First-principles data

orthorhombic Al12Ru3Fe (space group Amm2), (001) in-plane biaxial strain of -2.25%, no out-of-plane cell relaxation; DFT (PBEsol); energy difference ΔE with respect to the unstrained lattice 15.65 meV per atom; direction-averaged in-plane stress σip (positive for tension) -6.893 GPa
In2Al4P3Bi3 (space group P3m1); WC; density of electronic states g(E) within roughly 0.4 eV on either side of the Fermi level 0.160 states/eV per atom
orthorhombic VCoO4 (space group Cmmm), (100)-plane biaxial strain: -1%; MS2; calculated VBM–CBM gap 0.0 eV
monoclinic PbMg2GeO4 (space group Cm); DFT (PBEsol); ΔHf -1.7 eV/atom
monoclinic ordered Cs0.5K0.5O (space group C2/c); DFT (PBEsol); hole eff. mass (directional harmonic avg.) 3.504 m_e
tetragonal Al4NiCuMo10 (space group I-42m); DFT (r2SCAN); density of electronic states g(E) within roughly 0.4 eV on either side of the Fermi level 0.601 states/eV per atom
rhombohedral IrV3TiZr (space group R3m); PET-OMat-S (machine-learned potential); bulk modulus 171 GPa
tetragonal Pt4Zr2HfSb4 (space group I-42m); HSEsol; calculated direct gap Eg,dir 1.957 eV
monoclinic Sn2Si4GeC (space group Pm), at 4.5 GPa; hybrid DFT (HSE06); calculated VBM–CBM gap 0.0 eV
tetragonal AuAgCs2Cl6 (space group I4/mmm), uniaxial [001] strain of +2.4%; rSCAN; hole eff. mass (directional harmonic avg.) 0.378 m_e
Pb2SO (space group Pmma), on the lattice of Ba2SO; DFT (r2SCAN); average nearest-neighbor distance 2.608 Å; average Pb-site bond length (6 nearest neighbors) 3.003 Å
monoclinic Pt2MnSe6 (space group C2/m), moments aligned ferromagnetically; DFT-LDA; largest atomic spin magnetic moment 2.966 μ_B
TaRh2 (space group Cmmm); SevenNet-0 (machine-learned potential); ΔHf -0.6 eV/atom
cubic NiMoW2 (space group Fm-3m); PET-OMat-S (machine-learned potential); ΔHf 0.3 eV/atom
monoclinic Ti6CSe2 (space group C2/m); DFT (r2SCAN); calculated VBM–CBM gap 0.0 eV
tetragonal PtPdTm2P2 (space group P-4m2); DFT (r2SCAN) (remark: doubtful: the average over energy may be far from the value at the Fermi level itself, and can even change the other way); density of electronic states g(E) within roughly 0.2 eV on either side of the Fermi level 1.018 states/eV per atom
orthorhombic Al3RuNi (space group Cmcm); vdW-DF (remark: doubtful: it includes the strain energy of another functional's geometry); E − E(Cmmm ordering) 15.84 meV per atom
Co2PdSiO4 (space group Fmm2), -3% biaxial strain in the (001) plane; mBEEF; mean atomic volume 12 Å3/atom
cubic Ni2GeS4 (space group Fd-3m), (001)-plane biaxial strain: -1.5%; PBEsol+DMFT; largest long-lived d-shell local moment in the paramagnetic state 0.532 μ_B; largest equal-time local magnetic moment of any d shell 1.170 μ_B; quasi-particle mass in units of the bare band mass 1.983
monoclinic PbSnFe10 (space group C2/m); mBEEF; magnetization M 2.2 μB per atom
tetragonal Cu3Pd5 (space group P4/mmm); BLYP; density of electronic states g(E) within roughly 0.2 eV on either side of the Fermi level 0.975 states/eV per atom
tetragonal Cd2GePbP4 (space group I-4), keeping the Zn2GePbP4 lattice; hybrid DFT (HSE06); calculated direct gap Eg,dir 1.446 eV
monoclinic Co3ZrGe4 (space group Pm); RPA@r2SCAN; ΔHf -0.2 eV/atom
monoclinic calcium metavanadate (space group C2/m), (001) in-plane biaxial strain of +2.4%, no out-of-plane cell relaxation; AK13; calculated VBM–CBM gap 3.1 eV
trigonal IrBaGeO6 (space group P312); vdW-DF-C09; magnetization M 0.2 μB per atom
tetragonal FeLuNO (space group P4/mmm); HSEsol (remark: without LO-TO splitting); highest-frequency Γ mode without LO–TO splitting 565 cm^-1
orthorhombic Al6CuNi2Pt3 (space group Cmmm); vdW-DF-C09; mean atomic volume 14 Å3/atom
cubic ZnFe4Ti (space group F-43m); PET-OMat-S (machine-learned potential); ΔHf -0.2 eV/atom
tetragonal NiFe2Mn (space group P4/mmm), (001)-plane biaxial strain: +1.6%; DFT (PBEsol) (remark: doubtful); mean atomic volume 11 Å3/atom
PbZn4S5 (space group I-4m2); AM05; hole eff. mass (directional harmonic avg.) 0.403 m_e
monoclinic FePSe (space group P21/c), uniaxial [001] strain of -0.75%; GAM; hole eff. mass (directional harmonic avg.) 0.943 m_e
InGa2TeSe2 (space group P3m1), at 2 GPa; HSE06+D3; mean atomic volume 27 Å3/atom